Calculated properties

## WSi$_2$ (I4/mmm), Hf solute, chemical-potential range limited by precipitation of the pure elements or by vacancies forming spontaneously, without other compounds as competing phases
PBEsol on r2SCAN geometries results
remark: the same calculation in r2SCAN missed its lab check; may not be converged with the cell's size; this route is in doubt
equilibrium activation energy Q for diffusion via W vacancies in the W-rich limit, measured from its lowest-energy site: 9.86 eV
equilibrium activation energy for diffusion by the W vacancy mechanism, relative to its most stable site (Si-rich limit): 8.52 eV